First-principles data

WC gives TaNbO5 in Cm (remark: doubtful: it includes the strain energy of another functional's geometry) a formation energy referenced to the C2/m phases of Ta2O5 and Nb2O5 of 2.216 meV/atom.